When BaYZn3GaO7 (space group P6_3mc, hexagonal) is calculated with HSE06 hybrid DFT, the computed least direct gap is 4.02 eV. We ran HSE06 (on a learned potential's structures, which DFT didn't relax again where its forces were small, with any size correction from that potential's own relaxations, and in HSE06's lattice) on O'3-sodium nickel oxide (space group C2/m, monoclinic) (ion: Li, by: interstitial, directions: 1) and found that its migration barrier for interstitial Li along the easiest path, by HSE06 is 0.634 eV. We ran diffusion Monte Carlo on cohesion (with LDA's fixed nodes, against r2SCAN+rVV10) on Mg2SeS (space group R-3m, rhombohedral) and found that its correction by diffusion Monte Carlo to the cohesive energy is -0.24 eV per atom. When Ge3Te4 (space group R-3m) is calculated with optB86b-vdW, the magnetic moment is 0.00 μB/atom.